DFT-HSE06 predicts that an Al atom (bonded to 4 O at 1.78 to 1.86 Å and 1 Cl at 2.49 Å; bonded to the added Cl; at the interface) at an O vacancy with added 2 Cl (charge +2; 1.2 Å into the amorphous InGaZnO4 from the interface) in a stack of amorphous InGaZnO4 capped with amorphous Al2O3 (remark: one small model of the interface; includes a wider rearrangement of the stack) has an intrinsic-atomic-orbital (IAO) charge of Al (ground state) of 1.25 e.
DFT-HSE06 predicts that an Al atom (bonded to 4 O at 1.74 to 1.78 Å; 2.2 Å from the defect's centre; 0.1 Å into the amorphous InGa3Zn2O8 from the interface) at an O vacancy (charge 0; 0.2 Å into the amorphous InGa3Zn2O8 from the interface) in a stack of amorphous Al2O3 on amorphous InGa3Zn2O8 (remark: one small model of the interface) has an intrinsic-atomic-orbital (IAO) charge of Al (ground state) of 1.28 e.